Simulation summary

HISS run on Pt3Mo (R-3m) finished: elastic constant C13 = 168.3 GPa, elastic constant C33 = 473.6 GPa, elastic constant C44 = 70.83 GPa, Poisson's ratio (Hill average) = 0.383, longitudinal speed of sound in a polycrystal = 4.532 km/s, transverse speed of sound in a polycrystal = 1.972 km/s
r2SCANh run on Hg2Cd2MgTe5 (I-4m2), +2% uniaxial deformation along [001], cell otherwise fixed finished: theoretical band gap = 1.0 eV
PBEsol run on Sn3Ta2SSe9 (P3m1) finished: density of states within about 0.4 eV of the Fermi level = 0.282 states/eV per atom
r2SCAN run on matlockite-type CaFCl, +2.4% (001) biaxial strain, out-of-plane dimension fixed finished: lowest optical phonon at the zone centre (negative if imaginary) = 120.0 cm⁻¹
PET-OMat-S (machine-learned potential) run on NiRh4Ti3 (P4/mmm) finished: lowest optical phonon at the zone centre (negative if imaginary) = 83.10 cm⁻¹
r2SCAN+D3(BJ) run on VMo3S2Se6 (Pm), (001) in-plane biaxial strain of -2.4% finished: longest distance from V to its first shell of neighbours = 2.454 Å, strain normal to the (001) plane = 1.096 %
LDA run on Cs2Cd2PBi (P4mm) finished: density of states within about 0.2 eV of the Fermi level = 0.074 states/eV per atom, shear modulus (Hill average) = 15.55 GPa, Young's modulus (Hill average) = 39.59 GPa, elastic constant C11 = 61.06 GPa, elastic constant C12 = 13.72 GPa, elastic constant C13 = 18.40 GPa
r2SCAN run on SrPbH2O2ClBr (P3m1), +1.6% uniaxial strain along [11-20] finished: hole mass (harmonic mean over directions) = 1.844 m_e, energy relative to the unstrained cell = 0.586 meV/atom, uniaxial stress, positive in tension = 0.670 GPa